When an O atom (bonded to 2 Ga; 3.76 Å from the defect) at interstitial H (charge +1; as a hydroxyl; nearest metals In at 2.6 Å, In at 2.7 Å, Zn at 2.8 Å, Zn at 3.0 Å and In at 3.1 Å) in amorphous InGaZnO4 of low density (5.53 g/cm³) is calculated with HSE06 on r²SCAN geometries (remark: such values missed their lab check; a learned potential made the glass), the C_Q(¹⁷O) is 5.05 MHz.